optB86b-vdW on r2SCAN geometries predicts that Zn on the N site in Ta2N [#162] (lowest-energy inequivalent site, rich limits bounded by the elemental phases or spontaneous vacancy formation, competing compounds not considered) (remark: not checked against measurements) has a solution energy (Ta-rich, Zn from bulk Zn) of 3.73 eV and a solution energy (N-rich, Zn from bulk Zn) of 6.83 eV.

rev-vdW-DF2 on r2SCAN+rVV10 geometries gives one Kr atom in GeSe2 in non-crystalline form (lowest-energy solute site in one amorphous cell, centred 1.89 Å from the nearest atom of the solute-free host, minimum solute–host separation r(Kr–Se) = 3.53 Å) (remark: not checked against measurements; a learned potential made the glass; counted from a lower form of the glass) a solution energy (from the free gas, negative if bound) of -0.18 eV.

r2SCAN+rVV10 on r2SCAN geometries predicts that interstitial Y in a-C:H (36 at.% H) (net charge +1, Fermi energy at midgap, cell average over ground-state sites) (remark: not checked against measurements; the glass is a bond-switching model; an electronic state is unsure; the glass settled further in some cells) has a solution energy (against bulk Y) of -0.45 eV and a solution energy (against a free Y atom) of -4.79 eV.

PBEsol on r2SCAN geometries predicts that interstitially incorporated W in amorphous Zr2Al2O7 (net charge +4, Fermi energy at midgap, cell average over ground-state sites) (remark: not checked against measurements; a learned potential made the glass) has a solution energy (against bulk W) of 1.88 eV and a solution energy (against a free W atom) of -7.27 eV.

RPBE on r2SCAN geometries gives Ir on Ag's site in Ag [Fm-3m] (remark: not checked against measurements) a solution energy (against bulk Ir) of 1.34 eV.

r2SCAN predicts that Zn on the Pd site in Pd2Si [#189] (most favorable crystallographically distinct site) (remark: not checked against measurements) has a solution energy (against bulk Zn and bulk Pd) of 0.80 eV.

optB86b-vdW on r2SCAN geometries predicts that Zn on the N site in Ta5N6 [#193] (remark: not checked against measurements) has a solution energy (against bulk Zn and N2) of 3.93 eV.

r2SCAN gives a F interstitial in Ni2Al3 [#164] (ground-state interstitial configuration, 2 Al nearest neighbours of F, Ni host atoms displaced from ideal positions, μ_F from F2 gas) (remark: not checked against measurements) a solution energy (without zero-point energy) of -2.60 eV and a solution energy (with zero-point energy) of -2.58 eV.

r2SCAN gives Ru on Hf's site in HfC [Fm-3m] (remark: not checked against measurements) a solution energy (against bulk Ru and bulk Hf) of 4.35 eV.

PBEsol on rescaled r2SCAN geometries predicts that the V_N–Br complex in MoN [#62] (6 Mo and 8 N around Br, counting N vacancy formation relative to pure N, Br supplied by HBr with loss of H2) (remark: not checked against measurements; the defect's cell may have distorted, which slightly raises its energy) has a solution energy (without zero-point energy) of 6.75 eV and a solution energy (with zero-point energy from r2SCAN) of 6.78 eV.

PBEsol on r2SCAN geometries predicts that a Cd interstitial in TiN [#225] (remark: not checked against measurements; it pushes an atom of Ti off its site) has a solution energy (against bulk Cd) of 14.24 eV.

RPBE on r2SCAN geometries gives Zn on the Si site in IrSi [#62] (rich limits from the elemental reference phases or the onset of spontaneous vacancy formation, neglecting secondary compound phases) (remark: not checked against measurements) a solution energy (Ir-rich, Zn from bulk Zn) of 0.30 eV and a solution energy (Si-rich, Zn from bulk Zn) of 1.62 eV.